DFT results

r²SCAN run on Hg₆SeTe₅ (No. 25) (remark: metallic, and in good metals electrons carry most of the heat; the lattice part leaves out scattering by electrons, so may be too high) finished: lowest optical phonon at the zone centre (negative if imaginary) = 13.47 cm⁻¹, mean lattice thermal conductivity at 300 K = 0.587 W/(m K), mean lattice thermal conductivity at 300 K with a single isotope of each element = 0.588 W/(m K)
r²SCAN run on Ga₃AlAs₂Sb₂ (No. 35) finished: volume = 25.8 Å³/atom